DFT results

SiC in F-43m, recoiling C atom, bonded to 4 Si, 184-atom cell at 0 K, kicked along [0.17 -1 0.01], 48° from pointing at a bonded neighbour, on a line that passes 0.7 Å from the C atom 4.3 Å ahead, one trajectory after a recoil of 20.6 eV by PBEsol on r²SCAN geometries (remark: not checked against measurements) -> energy stored in the relaxed damage 10.44 eV
AlN(0001) with a full mixed monolayer on the first-layer Al atoms (75% NH2, 25% NH3), band of the rock of NH2 bonded to Al (mixed with the wag of NH2 bonded to Al; rock of NH3 bonded to Al; the highest in wavenumber of 3 such; 5 modes per cell), lateral cell size 1.0 nm² by r²SCAN+rVV10 (remark: the slab has an unscreened polarization field) -> harmonic wavenumber (intensity-weighted mean) 814 cm-1, harmonic wavenumber with D in place of H 615 cm-1
gas-phase reaction Al(CH3CH(CH2)CH3)2(Me-amd) → Al(CH3CH(CH2)CH3)2 + Me-amd, Me-amd: N,N'-dimethylacetamidinate by rev-vdW-DF2//PBE0-D3(BJ) (remark: not checked against measurements) -> reaction enthalpy at 298 K 469.3 kJ/mol
amorphous SiOCN (hydrogen content 11 at.%, cell composition Si40O40N18C10H14), one CO molecule by PBE0-D3(BJ) on r²SCAN+rVV10 geometries (remark: not checked against measurements; the glass is a bond-switching model; for the intact gas, which may also react with the glass; in some cells the barrier is only a lower bound for its path) -> barrier to permeation (highest point of the easiest path through the glass, relative to the free gas, median over 5 cells) 0.68 eV, barrier to diffusion (highest point of the easiest path through the glass, relative to the lowest site, median over 5 cells) 1.05 eV
gaseous ReOCl3⁻, doublet, anion of: trichlorooxorhenium by ωB97X-D3(BJ) -> Hirshfeld spin population on each Cl atom 0.05
Cl at the Σ7 (21-30)[0001] STGB of Ru (hcp), substitutional (Ru replaced), solute loading 1.64 atoms per nm² by PBEsol + Landauer transport (remark: the same calculation in r2SCAN missed its lab check on pure metals' clean boundaries) -> specific resistance added to the clean boundary's 0.18 fΩ m², specific resistance 0.760 fΩ m², mean electron reflection probability 52.6 %, Landauer conductance per area 0.6918 ×10¹⁵ S/m²
TiN(111) with a full monolayer of O at the next-layer N lattice sites and 1/3 ML H bonded to O, reaction O-H* + RuCpEt(CO)2 → O-Ru(C5H5)(CO)2* + C2H6 (RuCpEt(CO)2 = dicarbonyl(cyclopentadienyl)(ethyl)ruthenium), cell footprint 0.93 nm², gas pressure set to 10 Pa by transition-state theory on rev-vdW-DF2//r²SCAN+rVV10 (remark: this method missed its lab check on sticking probabilities; a structure isn't fully relaxed; with estimated vibrations) -> log10 of the net rate per site in s⁻¹, ignoring competing reactions (150 °C) -24.0, log10 of the net rate per site in s⁻¹, ignoring competing reactions (250 °C) -19.9, log10 of the net rate per site in s⁻¹, ignoring competing reactions (350 °C) -17.1, log10 of the net rate per site in s⁻¹, ignoring competing reactions (450 °C) -15.1
diamond cubic Si in Fd-3m, interstitial Fe, charge +1, spin 3/2, about C3v symmetry, nucleus: Si with 4 Si at 2.35 to 2.42 Å and 1 Fe at 2.43 Å, 2.43 Å from the atom with the most spin, mean of 3 alike by DD-PBE0 on HSE06 geometries (remark: the isotropic part lacks core polarization) -> isotropic ²⁹Si hyperfine coupling a 0.13 MHz, axial ²⁹Si hyperfine coupling b (A∥ = a + 2b) 1.45 MHz
one F atom replacing one O atom in amorphous In-Ga oxide (In:Ga atomic ratio 2:1), site average by HSE (remark: a learned potential made the glass; not checked against measurements; some of its traps are shallow in r2SCAN, and may ionise in a larger cell) -> transition level below conduction band (+1/-1) -1.15 eV
monoclinic HfO2 in P2_1/c, #14, substitutional Ni impurity at the Hf site, spin magnetic moments of 1 and 2 μB in charge states +1 and 0, respectively by DD-r²SCAN (remark: the same atoms are lower as another defect; the spin is unsure; such values missed their lab check) -> vertical emission energy if radiative (electron capture at charge +1) 4.50 eV
periodic (101) heterostructure of rutile-structured TiO2 and SnO2, P21/c symmetry, alternating blocks of 2 and 1 cation planes, mechanically free by r²SCAN+rVV10 (remark: not checked against measurements; the rutile cell can't hold a distortion that may lower it) -> effective coordination number of Sn 6, largest displacement of Sn from its ideal site 0.00 Å, largest displacement of O from its ideal site 0.10 Å
rutile-type TiO2 with 1 Mg and 1 W substituted on the Ti sublattice per 8-formula-unit cell, lowest-energy configuration in the search, zero-stress geometry, symmetry P1, a ≤ b along the parent rutile axes by GGA-PBEsol (remark: not checked against measurements; the cell is polar, so this may be a frozen ferroelectric's response; undoped rutile TiO2 comes out much too soft; includes local shifts around the defects) -> ionic polarization from formal charges 12.5 μC/cm²
bare Cu(111) surface, ordered monolayer of the phosphonic acid C12H27O3P (R-PO(OH)2 → RPO3H* + ½ H2, R = dodecyl), molecules packed at 3.64 per nm², 1 to a cell by r²SCAN+rVV10 on rev-vdW-DF2 geometries (remark: this kind of calculation missed its lab check; such changes were mostly too negative) -> change in work function on coating -1.04 eV
Ge–Ir pair (neutral atoms, isolated), positive sign corresponds to δ+ on Ir, lowest electronic state obtained by scalar-relativistic r²SCAN -> dipole moment (1.4 Å apart) -0.97 D, dipole moment (1.5 Å apart) -0.55 D, dipole moment (1.6 Å apart) -0.15 D, dipole moment (1.8 Å apart) -0.14 D, dipole moment (2 Å apart) -0.34 D
Al3Cu2 in P-3m1, #164 by PBEsol + Boltzmann transport (remark: the same calculation in r2SCAN missed its lab check) -> electron mean free path at 295 K, as ρλ over the phonon-limited resistivity (along a) 18.7 nm, electron mean free path at 295 K, as ρλ over the phonon-limited resistivity (along c) 17.0 nm, current-weighted electron mean free path at 295 K (along a) 20.1 nm, current-weighted electron mean free path at 295 K (along c) 19.1 nm
SrTiO3-based perovskite alloy with 1 Nb on the Ti sublattice and 1 N on the O sublattice per 8 formula units, lowest-energy configuration found, zero stress, space group P1, pseudocubic axes a ≤ b ≤ c, single-domain response at 0 K and constant strain by GGA-PBEsol (remark: the same calculation in r2SCAN+rVV10 missed its lab check; seems to include a switch that may be irreversible; the cell is polar, so this may be a frozen ferroelectric's response; omits the quantum motion that keeps real SrTiO3 non-polar) -> permittivity between fields of ±1 MV/cm (along a) 230, polarization induced by 1 MV/cm (along a, in the stiffer sense) 11.33 μC/cm², energy density stored at 1 MV/cm (along a, in the stiffer sense) 4.80 J/cm³, polarization induced by 1 MV/cm (along a, in the softer sense) 29.23 μC/cm², energy density stored at 1 MV/cm (along a, in the softer sense) 3.20 J/cm³